Calculated properties

(111) surface of silicon with one Cl atop every top-layer Si atom, etch step Cl(g) → Cl (on the site's own Si), with the surface's Si-Si and Si-Si (the named bond) parted (the first reaction of Cl• near the Si-Si back bond of (*Si)2SiCl2; once the site has reacted with 1 Cl2), 1.15 nm² cell by rev-vdW-DF2//r²SCAN+rVV10 (remark: r2SCAN+rVV10 missed its lab check on barriers; an adsorbed atom starts beneath the surface; another bond may react more easily; includes the strain of a crowded layer; its electronic state is in doubt; semilocal DFT tends to lower or remove radicals' barriers) => reverse reaction barrier 2.30 eV